DFT results

Within PET-MAD-S 1.6+D3(BJ) (machine-learned potential), 1T-hafnium diselenide (-1.5% uniaxial strain along [11-20], other dimensions held) is found to have a ΔE vs. the undeformed cell of 2.161 meV atom⁻¹ and a uniaxial stress (tension positive) of -1.852 GPa. AuBa$_{2}$P in Fm$\bar{3}$m, no. 225 (+1.5% biaxial strain in the (111) plane) was studied in MACE-MPA-0 (machine-learned potential), where its ΔE vs. the undeformed cell equals 2.081 meV atom⁻¹ and its mean in-plane normal stress in the tension-positive convention equals 0.688 GPa. Within rigid-ion Morse (force field), MgAl$_{2}$O$_{4}$ (magnesium aluminum oxide) in Cmcm, no. 63 (+2.25% uniaxial strain along [100], other dimensions held) is found to have a ΔE vs. the undeformed cell of 6.163 meV atom⁻¹ and a uniaxial stress (tension positive) of 10.01 GPa. Within r²SCAN, monoclinic yttrium(III) oxide (+1.5% uniaxial strain along [100]) is found to have a ΔE vs. the undeformed cell of 1.295 meV atom⁻¹ and a uniaxial stress (tension positive) of 2.025 GPa. Within HSE06, LiCu3 in Pm-3m (+3.6% shear strain between [110] and [001]) is found to have a ΔE vs. the undeformed cell of 2.818 meV atom⁻¹ and a tangential stress of 2.158 GPa. Within r²SCAN, Fr2LuAgBr6 in Fm-3m (+0.75% uniaxial strain along [110]) is found to have a ΔE vs. the undeformed cell of 0.162 meV atom⁻¹ and a uniaxial stress (tension positive) of 0.190 GPa. Within PBEsol, K$_{2}$SeI$_{4}$ in I4/mmm, no. 139 (+2.25% shear strain between [001] and [110]) is found to have a ΔE vs. the undeformed cell of 0.262 meV atom⁻¹ and a tangential stress of 0.090 GPa. Al$_{6}$PAs$_{5}$ in C222, no. 21 (-1.5% biaxial strain in the (001) plane) was studied in OFR2, where its ΔE vs. the undeformed cell equals 3.970 meV atom⁻¹ and its mean in-plane normal stress in the tension-positive convention equals -1.834 GPa.